compound, space group, system, theory, remark, result
V_Mo–Vac_S defect complex in free-standing monolayer 2H-MoS2, -, -, r²SCAN+rVV10 + spin-orbit coupling, such values missed their lab check, (-/2-) CTL above the VBM 2.44 eV; (-/2-) CTL below the CBM -0.72 eV; defect level ε(-1/-2) with respect to the vacuum level -3.68 eV
magnesia (MgO), -, "Pt atom occupying a Mg lattice site, most stable geometry for each charge state", r²SCAN, not checked against measurements, (+/0) CTL above the VBM 2.56 eV; pressure coefficient of ε(+1/0) − E_V 14 meV/GPa; d[E_C − ε(+1/0)]/dP 48 meV/GPa
an extra Ru atom in amorphous La2Si2O7, -, mean over cells' lowest sites, PBEsol on r²SCAN geometries, not checked against measurements; a learned potential made the glass, (4+/3+) CTL above the VBM 0.91 eV; (3+/2+) CTL above the VBM 1.37 eV; (2+/+) CTL above the VBM 2.15 eV
hafnia (HfO2), "Pca21, No. 29", "vacant O site neighboring a Mg atom occupying a Hf lattice site, most stable geometry for each charge state", HSE06, its two charges lie on unlike sites or axes; not checked against measurements, (-/2-) CTL above the VBM 4.63 eV; pressure coefficient of ε(-1/-2) − E_V -8 meV/GPa; d[E_C − ε(-1/-2)]/dP 17 meV/GPa
an adatom of Sc on free-standing monolayer 2H-WSe2, -, -, r²SCAN+rVV10, such values missed their lab check, (2+/+) CTL above the VBM -0.10 eV; (2+/+) CTL below the CBM 1.80 eV; defect level ε(+2/+1) with respect to the vacuum level -5.44 eV
wurtzite beryllia, -, Ge atom occupying a Be lattice site, HSE06, not converged with the cell's size; the host's gap may be too narrow, (2-/4-) CTL above the VBM 8.30 eV; (2-/4-) CTL below the CBM 1.26 eV
alpha-arsenic selenide, -, C in an interstitial position, r²SCAN+rVV10 with HSE06 band edges, a lower state may be missing, (2+/0) CTL above the VBM 0.43 eV; (2+/0) CTL below the CBM 1.57 eV; (0/-) CTL above the VBM 1.12 eV; (0/-) CTL below the CBM 0.88 eV; (-/2-) CTL above the VBM 1.39 eV; (-/2-) CTL below the CBM 0.61 eV
interstitial S inside the layer in free-standing monolayer 2H-WS2, -, -, r²SCAN+rVV10 + spin-orbit coupling, the same atoms are lower as another defect; such values missed their lab check, (0/-) CTL above the VBM 1.89 eV; (0/-) CTL below the CBM -0.18 eV; defect level ε(0/-1) with respect to the vacuum level -3.83 eV; (-/2-) CTL above the VBM 2.13 eV; (-/2-) CTL below the CBM -0.42 eV; defect level ε(-1/-2) with respect to the vacuum level -3.59 eV
diamond cubic Si, Fd-3m, "vacancy of Si next to interstitial O, in its lowest form at each charge", r²SCAN, one charge would lose its carrier to a band, (+/0) CTL above the VBM -0.13 eV; pressure coefficient of ε(+1/0) − E_V -53 meV/GPa; d[E_C − ε(+1/0)]/dP 35 meV/GPa
c-indium(III) oxide, -, "Ga atom occupying an In lattice site, indium site having 6 oxygen neighbours, mean distance 2.18 Å, excess of spin-up over spin-down worth 1 μB at charge +1 and 0 μB at charge 0", HISS, the host itself traps this carrier about as well; this method missed its lab check, (+/0) CTL above the VBM 0.73 eV; (+/0) CTL below the CBM 2.82 eV
zinc-blende GaAs, F-43m, "Cu on Ga's site next to interstitial H, in its lowest form at each charge", HSE06, -, (0/-) CTL above the VBM 0.17 eV; pressure coefficient of ε(0/-1) − E_V -2 meV/GPa; d[E_C − ε(0/-1)]/dP 120 meV/GPa
β-silicon nitride, "P63/m, No. 176", "Ga atom occupying a Si lattice site, net magnetization 1 μB (q = 0), 0 μB (q = -1)", HSE06, -, (0/-) CTL above the VBM 0.64 eV; (0/-) CTL below the CBM 5.13 eV
ordered Hf0.5Zr0.5O2, "Cmmm, No. 65", B in an interstitial position, DD-RSH-CAM, a lower state may be missing; a charge may not be stable; the carriers may be the host's own; this method missed its lab check, (3-/4-) CTL above the VBM 5.88 eV; (3-/4-) CTL below the CBM 0.57 eV
4H-SiC, P63mc, interstitial Ag, r²SCAN with HSE06 band edges + a hydrogenic model with r²SCAN's band mass, a lower state may be missing; less sure for a partly filled d or f shell; the host's gap may be too narrow, (+/0) CTL above the VBM 3.09 eV; (+/0) CTL below the CBM 0.05 eV
"lead interstitial in hydrogenated SiCN glass, 39 at.% hydrogen", -, "energetically preferred site of each cell, arithmetic mean over cells", r²SCAN+rVV10 on r²SCAN geometries, not checked against measurements; the glass is a bond-switching model, (2+/0) CTL above the VBM 0.96 eV
O_S point defect in suspended monolayer 1T-SnS2, -, -, rev-vdW-DF2, such values missed their lab check, (2+/0) CTL above the VBM -0.48 eV; (2+/0) CTL below the CBM 1.96 eV; defect level ε(+2/0) with respect to the vacuum level -7.42 eV